Calculated properties

LDA predicts that Cs2PdCuF6 (Fm-3m) has a density of states within about 0.2 eV of the Fermi energy of 0.375 states/eV per atom.

PBE predicts that Li2Fe3TeO8 (P63mc) (+1.5% biaxial strain in the (0001) plane) has a spin polarisation in the vicinity of the Fermi level of -40.54 %, a maximum atom-resolved spin moment of 3.844 μB, a strain-induced change in total energy of 2.200 meV per atom and a mean in-plane normal stress in the tension-positive convention of 2.805 GPa.